Calculated properties

With vdW-DF2, we obtain for Co substituting for Ni in Sr2NiCuSb2 (space group P-6m2) (1 in 4) a spin polarization near E_F of -22.13 %, a net spin magnetisation per cell of 1.732 μB and a maximum local spin moment of 1.416 μB. With DFT (PBEsol), we obtain for neutral manganese on the tungsten site in Ti₅WMn₄ (space group P4/mmm) (periodic cell with 40 atoms) (remark: doubtful) a spin polarization near E_F of -17.66 % and a maximum local spin moment of 1.906 μB.